First-principles data

According to r²SCAN, FePt2Cu (#123) has a G of 87 GPa and a Young's modulus of 232 GPa.
At the r2SCAN+U+rVV10 level, Ti4Ge7MoF32 (#1) shows a G of 11 GPa and a Young's modulus of 28 GPa.
According to r²SCAN, LiCuZnSiS4 (#113) has a G of 30 GPa and a Young's modulus of 77 GPa.
According to r²SCAN, Co2B (#140) has a G of 134 GPa and a Young's modulus of 346 GPa.
At the r²SCAN level, CuAl(PO4)F (#2) shows a G of 67 GPa and a Young's modulus of 165 GPa.
According to r²SCAN, KBaNb5O9 (#99) has a G of 112 GPa and a Young's modulus of 280 GPa.
At the r²SCAN level, MgAl4As4Te (#4) shows a G of 34 GPa and a Young's modulus of 87 GPa.
At the r²SCAN level, KCoO (I4/mmm) shows a G of 16 GPa and a Young's modulus of 42 GPa.
At the r²SCAN level, Li2CuAsS4 (I-4) shows a G of 20 GPa and a Young's modulus of 53 GPa.
At the r²SCAN level, Ti10Mo7Al47 (#47) shows a G of 102 GPa and a Young's modulus of 242 GPa.
According to r²SCAN, BaIr2Zn2 (#139) has a G of 43 GPa and a Young's modulus of 114 GPa.
At the r²SCAN level, Li3Zn4NbS8 (#81) shows a G of 21 GPa and a Young's modulus of 54 GPa.